- 4H-SiC (P63mc) doped with vanadium to 1.3×10²¹ cm⁻³ (2.78% of the silicon sites), neutral dopant in a periodic supercell, quasi-cubic site with 4 C neighbors, undoped r2SCAN lattice parameters, C_s site symmetry, without SOC: TASK on r2SCAN geometries (remark: not checked against measurements; another form is close in energy, and other methods may prefer it) theoretical lowest majority-spin in-gap impurity band centre, E − E_VBM 1.30 eV, theoretical lower edge of the lowest majority-spin in-gap impurity band relative to the VBM 1.22 eV, theoretical E_IB,top − E_VBM for the lowest majority-spin in-gap impurity band 1.42 eV, occupation of the lowest in-gap majority-spin impurity band 100 %, V character of the lowest majority spin in-gap impurity band 82 %, V-neighbor weight of the lowest impurity band in the majority-spin gap 5 %
- S-site-doped 2H-MoS2 (P63/mmc) with an atomic ratio Cl/(S + Cl) of 1% (3.7×10²⁰ cm⁻³), bulk vdW solid, neutral dopant array, undoped-host lattice parameters from r2SCAN+rVV10, site point group m, SOC off: TASK on r2SCAN+rVV10 geometries (remark: not checked against measurements; another form is close in energy, and other methods may prefer it) theoretical lowest majority-spin in-gap impurity band centre, E − E_VBM 0.74 eV, theoretical lower edge of the lowest majority-spin in-gap impurity band relative to the VBM 0.72 eV, theoretical E_IB,top − E_VBM for the lowest majority-spin in-gap impurity band 0.76 eV, occupation of the lowest in-gap majority-spin impurity band 100 %, Cl character of the lowest majority spin in-gap impurity band 9 %, Cl-neighbor weight of the lowest impurity band in the majority-spin gap 62 %